Computed values

At the rev-vdW-DF2 level, SiH3(NEt2) adsorbed on bare Rh(111) (coverage 1.01 per nm², reacted: split into SiC4H10N (on Rh) and 3 × H (on Rh), 3 Si-H bonds opened) (remark: the same calculation in r2SCAN+rVV10 missed its lab check) shows a reaction energy for chemisorption from the gas, with reaction at the surface (negative = exothermic) of -4.18 eV.

At the rev-vdW-DF2 level, the reaction TiF* → Ti* + F* on Si-terminated C54-TiSi2(111) shows a Ti–F distance in the transition state, breaking bond of 2.64 Å, an abs(ν_imag) at the TS, rigid slab of 104 1/cm, a Bader charge on the adsorbate in the transition state (net) of 0.14 e and a change in forward activation energy on including zero-point energy of -0.01 eV.

At the a mean-field microkinetic model on r2SCAN+rVV10//rev-vdW-DF2 (worse than guessing on published processes) level, the thermal ALD process for NbSi2 with NbF5 as the first precursor and Si2H6 as the second reactant on Si-terminated NbSi2(10-12) (doses: 10 Pa for 2 s then 100 Pa for 10 s, with 5 s purges) (remark: this model missed its lab check; saturation is unsure, as dense layers rebuild the surface; self-limited growth, off the film's composition) shows a net growth per cycle of niobium at a deposition temperature of 100 °C of 1.6 atoms/nm² and a net growth per cycle of silicon at a deposition temperature of 100 °C of 0.98 atoms/nm².

At the PBEsol on HSE06 geometries level, Cu on Ti's site in rutile TiO2 (P42/mnm) (charge -1, spin 1, about D2h symmetry, nucleus: Cu with 6 O at 1.99 Å, part of the defect and with the most spin) (remark: not checked against measurements) shows a ⁶³Cu quadrupole coupling constant C_Q of -13.1 MHz.